## wolframite InNbO4, point defect v(Nb)
r2SCAN with HSE06 band edges results
remark: further charges may be stable
transition level above valence band (-1/-4): 2.63 eV
transition level below conduction band (-1/-4): 2.18 eV
transition level above valence band (-4/-5): 2.63 eV
transition level below conduction band (-4/-5): 2.17 eV

## zirconium vanadium silicide (ZrVSi) [P4/nmm], (101) slab, terminated by half a layer of Zr, with Zr beneath and, on the other side, terminated by half a layer of Zr, with V beneath
r²SCAN results
mean surface energy: 2.74 J/m²
mean tensile surface stress averaged over directions: 1.0 N/m

## LaPd2In intermetallic [P63/mmc], neutral point defect v(La), La-rich
r²SCAN results
defect formation energy: 3.95 eV

## WRu3 [Pmm2], (011) surface, ending in half a plane of Ru over Ru and Ru
r²SCAN results
work function: 4.52 eV

## antifluorite Na2S, point defect O(S)
r2SCAN with HSE06 band edges results
transition level above valence band (+1/0): 0.83 eV
transition level below conduction band (+1/0): 2.70 eV

## Bi2O6S [C2/c]
r²SCAN results
energy of formation: -1.48 eV per atom

## OSb2Se2 [C2/m]
r2SCAN+rVV10 results
exfoliation energy: 25.1 meV/Å²
exfoliation energy: 108 meV/atom
layer ionisation energy: 5.27 eV

## strontium platinum nitride (Sr6PtN) [C2/m]
r2SCAN+rVV10 results
layer thickness between outermost nuclei: 3.66 Å
layer spacing in the crystal: 6.32 Å
shortest contact between layers: 4.38 Å

## strontium zinc oxide (SrZnO2) [Pnma], point defect N(O), 4c (0.26, 0.25, 0.46)
r2SCAN with HSE06 band edges results
zero phonon line (hole capture at charge -1): 2.12 eV
relaxation energy (hole capture at charge -1): 0.75 eV
mean phonon energy (hole capture at charge -1): 46 meV
lower bound on the Huang Rhys factor (hole capture at charge -1): 16.4
classical barrier to nonradiative capture (hole capture at charge -1): 0.62 eV
emission peak if radiative (hole capture at charge -1): 1.36 eV

## LaV0.25Cr0.75O3 [Pnma], random alloy
HSE results
calculated band gap: 2.89 eV

## Li2CoSnS4 [Pc], (010) surface, ending in S over LiCoS
r²SCAN results
moment within spheres of topmost atoms (Co): 2.33 μB

## yttrium gold antimonide (Y3Au3Sb4) [I-43d], point defect Ba(Au)
r2SCAN with HSE06 band edges results
remark: further charges may be stable
transition level above valence band (+1/0): 0.96 eV
transition level below conduction band (+1/0): 0.01 eV

## stannite-type Cu2HgSiTe4, point defect La(Hg), at the allowed chemical potentials that minimize its formation energy
r2SCAN+rVV10 with HSE06 band edges results
formation energy with Fermi level in mid gap: 1.91 eV

## lutetium scandium oxide (Lu3ScO6) [R-3], point defect Cl(O), Wyckoff position 18f (0.03, 0.21, 0.4)
r2SCAN with HSE06 band edges results
transition level above valence band (+1/0): 4.97 eV
transition level below conduction band (+1/0): 0.98 eV

## ScSnO2 [R-3m], (0001) surface, ending in half a plane of Sn over O
r²SCAN results
tensile surface stress averaged over directions: 0.3 N/m

## Mn5Co3 intermetallic [Cmmm], (100) slab, Mn3Co-terminated, with Mn2Co2 beneath
r²SCAN results
work function: 4.61 eV

## GeO5Pb3 [P21], point defect Ge(i)
HSE results
remark: further charges may be stable
transition level above valence band (+4/+2): 1.59 eV
transition level below conduction band (+4/+2): 1.71 eV
transition level above valence band (+2/0): 2.42 eV
transition level below conduction band (+2/0): 0.89 eV

## O3PbTe [P41], point defect N(O), under growth conditions most conducive to the defect, on the 4a site at (0.06, 0.88, 0.95)
r2SCAN with HSE06 band edges results
formation energy with Fermi level at valence band top (charge +3): 0.12 eV
formation energy with Fermi level at valence band top (charge +2): 0.81 eV
formation energy with Fermi level at valence band top (charge 0): 3.78 eV
formation energy with Fermi level at valence band top (charge -1): 5.12 eV

## AlAsCdSe [R3m], point defect v(Cd)
DD-RSH-CAM results
transition level above valence band (-1/-2): 1.28 eV
transition level below conduction band (-1/-2): 1.06 eV

## O7STe2 [Pmn21], (100) slab, O-terminated, with Te beneath, from the bulk band edges
HSE results
ionization potential: 7.65 eV

## Mg4ZnO5 [C2/m], Li on Zn's site
r2SCAN with HSE06 band edges results
remark: further charges may be stable
zero phonon line (electron capture at charge 0): 4.62 eV
relaxation energy (electron capture at charge 0): 1.14 eV
mean phonon energy (electron capture at charge 0): 69 meV
lower bound on the Huang Rhys factor (electron capture at charge 0): 16.6
classical barrier to nonradiative capture (electron capture at charge 0): 2.66 eV
emission peak if radiative (electron capture at charge 0): 3.48 eV

## In2S3TeZn [P2/m]
HSE results
calculated layer band gap: 1.80 eV

## BaMg3(CO3)4 [R32], interstitial O
r2SCAN with HSE06 band edges results
remark: further charges may be stable
transition level above valence band (0/-1): 2.54 eV
transition level below conduction band (0/-1): 4.27 eV
transition level above valence band (-1/-2): 3.05 eV
transition level below conduction band (-1/-2): 3.76 eV

## C20H44Li2N4 [P-1], point defect v(N)
HSE results
remark: further charges may be stable
transition level above valence band (+1/-1): 2.86 eV
transition level below conduction band (+1/-1): 1.48 eV

## Cu2Ga2SeTe3 [C2], (11-1) slab, GaTe-terminated, with CuTe beneath, from the bulk band edges
r2SCAN+rVV10 results
ionization potential: 4.87 eV

## strontium zirconium telluride (Sr2ZrTe4) [Pbam], (010) slab, Sr-terminated, with Te beneath, from the bulk band edges
r2SCAN+rVV10 results
ionization potential: 4.71 eV

## lanthanum molybdenum oxide (La2Mo2O7) [Pnnm]
r²SCAN results
net moment: 0.00 μB per atom

## O12SeY6 [R-3], point defect Zr(Y), host decomposition products as atomic reservoirs
r2SCAN with HSE06 band edges results
remark: further charges may be stable
formation energy with Fermi level at valence band top (charge +1): -1.45 eV

## lanthanum chromium sulfide (LaCrS3) [Pnma], (100) slab, S-terminated, with La beneath, from the bulk band edges
HSE results
electron affinity: 4.65 eV

## Ag2HgS4Si [I-42m], point defect v(Si), at the allowed chemical potentials that minimize its formation energy
r2SCAN with HSE06 band edges results
formation energy with Fermi level in mid gap: 2.08 eV

## alpha-Ga2O3 [R-3c], point defect Zn(Ga), at the allowed chemical potentials that minimize its formation energy
r2SCAN with HSE06 band edges results
formation energy with Fermi level at valence band top (charge 0): 2.21 eV
formation energy with Fermi level at valence band top (charge -1): 3.65 eV

## cobalt aluminum silicide (Co4Al3Si) [P4/mmm], (001) slab, Co-terminated, with Si beneath
r²SCAN results
work function: 4.38 eV